Calculated properties

crystal  space group  functional  result
Sn2AuFe  P-3m1, no. 164  DFT-r2SCAN  3d-projected electron count per Fe site in the occupied bands 6.7; iron 3d band centre (filled states only, Fermi level at zero) -2.74 eV; 5d-projected electron count per Au site in the occupied bands 9.6; gold 5d band centre (filled states only, Fermi level at zero) -5.37 eV; 5s-projected electron count per Sn site in the occupied bands 1.6; tin 5s band centre (filled states only, Fermi level at zero) -7.47 eV
Sc6BiAs2Se3  C2/m  DFT-r2SCAN  4s-projected electron count per As site in the occupied bands 1.6; arsenic 4s band centre (filled states only, Fermi level at zero) -11.65 eV; 4p-projected electron count per As site in the occupied bands 4.1; arsenic 4p band centre (filled states only, Fermi level at zero) -3.53 eV; 4p-projected electron count per Se site in the occupied bands 4.8; selenium 4p band centre (filled states only, Fermi level at zero) -4.91 eV
AuLaBa  I4mm, no. 107  DFT-r2SCAN  5d-projected electron count per Au site in the occupied bands 9.6; gold 5d band centre (filled states only, Fermi level at zero) -4.79 eV
Pu3NpK4S8  R-3m, no. 166  r²SCAN+rVV10  5f-projected electron count per Pu site in the occupied bands 5.3; Pu 5f-band center vs. VBM (occupied states) -0.80 eV; 3p-projected electron count per S site in the occupied bands 4.7; S 3p-band center vs. VBM (occupied states) -3.03 eV
Sc6Si2SbSe3  C2/m  DFT-r2SCAN  5p-projected electron count per Sb site in the occupied bands 4.0; antimony 5p band centre (filled states only, Fermi level at zero) -2.85 eV; 4p-projected electron count per Se site in the occupied bands 4.8; selenium 4p band centre (filled states only, Fermi level at zero) -4.50 eV
C5H4IN2O2Rh  P21/c, no. 14  r²SCAN+rVV10  2p-projected electron count per N site in the occupied bands 3.3; N 2p-band center vs. VBM (occupied states) -6.77 eV; 1s-projected electron count per H site in the occupied bands 0.6; H 1s-band center vs. VBM (occupied states) -8.10 eV; 5p-projected electron count per I site in the occupied bands 5.4; I 5p-band center vs. VBM (occupied states) -2.02 eV
Mg4In2Sn3  P-1  DFT-r2SCAN  5s-projected electron count per In site in the occupied bands 1.5; indium 5s band centre (filled states only, Fermi level at zero) -5.16 eV; 5p-projected electron count per In site in the occupied bands 2.6; indium 5p band centre (filled states only, Fermi level at zero) -3.18 eV; 5s-projected electron count per Sn site in the occupied bands 1.7; tin 5s band centre (filled states only, Fermi level at zero) -6.96 eV
FeSnF4  P-1  r²SCAN+U  3d-projected electron count per Fe site in the occupied bands 6.1; Fe 3d-band center vs. VBM (occupied states) -3.25 eV; 5s-projected electron count per Sn site in the occupied bands 1.7; Sn 5s-band center vs. VBM (occupied states) -4.65 eV; 5p-projected electron count per Sn site in the occupied bands 0.8; Sn 5p-band center vs. VBM (occupied states) -5.18 eV
Nb3CP  Cmcm, no. 63  DFT-r2SCAN  4d-projected electron count per Nb site in the occupied bands 4.2; niobium 4d band centre (filled states only, Fermi level at zero) -3.30 eV; 2p-projected electron count per C site in the occupied bands 3.2; carbon 2p band centre (filled states only, Fermi level at zero) -4.49 eV; 3p-projected electron count per P site in the occupied bands 3.5; phosphorus 3p band centre (filled states only, Fermi level at zero) -5.15 eV
TaRh6Sn  P4/mmm  DFT-r2SCAN  5p-projected electron count per Sn site in the occupied bands 2.5; tin 5p band centre (filled states only, Fermi level at zero) -4.33 eV
PdC10N2H8Cl4  P-1, no. 2  r²SCAN+rVV10  2p-projected electron count per N site in the occupied bands 3.1; N 2p-band center vs. VBM (occupied states) -5.48 eV; 1s-projected electron count per H site in the occupied bands 0.6; H 1s-band center vs. VBM (occupied states) -6.62 eV; 4d-projected electron count per Pd site in the occupied bands 8.7; Pd 4d-band center vs. VBM (occupied states) -1.87 eV
C12H9Cl2NO4  P-1, no. 2  r²SCAN+rVV10  2p-projected electron count per N site in the occupied bands 3.2; N 2p-band center vs. VBM (occupied states) -6.95 eV; 3p-projected electron count per Cl site in the occupied bands 5.1; Cl 3p-band center vs. VBM (occupied states) -3.61 eV